DFT results

Compound, Case, Functional, C-H bond length in the transition state (breaking bond) [Å], Transition-state H–O distance for the bond being formed [Å], Magnitude of the TS imaginary frequency with the slab atoms held fixed [cm⁻¹], net charge on the adsorbate at the saddle point (Bader partitioning) [e], ZPE difference between transition state and initial state [eV]
the reaction Me-amd* + O* → CH3NC(CH3)NCH2* + OH* on Ru(0001), "Me-amd: N,N'-dimethylacetamidinate", rev-vdW-DF2, 1.45, 1.26, 1401, -1.14, -0.15